Simulation summary

formula, method, remark, result
one HCl molecule on free-standing trigonal-prismatic (1H) monolayer MoS2 with a single-ring pore of three Mo and three S columns, rev-vdW-DF2 on r2SCAN+rVV10 geometries, "r2SCAN+rVV10 missed its lab check on the few such cases measured; the empty sheet may be in a higher spin state; one such state, which may not be the lowest", energy relative to the free gas (dissociated and chemisorbed) -2.04 eV
one helium atom on suspended monolayer 1H-MoSe2 with a single top-side selenium vacancy, RPBE-D3(0) on r2SCAN+rVV10 geometries, "r2SCAN+rVV10 missed its lab check on the few such cases measured; partly strain, at r2SCAN+rVV10's lattice constant", energy relative to the free gas (at the transition state for passing through) 4.71 eV; barrier to pass through the sheet from its physisorption well on the upper side 4.74 eV
one H2 molecule on free-standing monolayer 1H-MoTe2 with a single Te vacancy in the top face, rev-vdW-DF2 on r2SCAN+rVV10 geometries, "r2SCAN+rVV10 missed its lab check on the few such cases measured; one such state, which may not be the lowest", energy relative to the free gas (dissociated and chemisorbed) -0.81 eV
"one N2 molecule on free-standing monolayer 1H-WS2 with two S vacancies, one in each face and as close as they can be", r2SCAN+rVV10, "r2SCAN+rVV10 missed its lab check on the few such cases measured; the top is a crossing of two spin states, not a saddle; the spin crossing may be too high; the gas bonds to the opening on its way, and may stay there; the molecule splits and forms again on the way; the molecule can also react with the sheet", energy relative to the free gas (at the transition state for passing through) 1.06 eV; barrier to pass through the sheet from its physisorption well 1.21 eV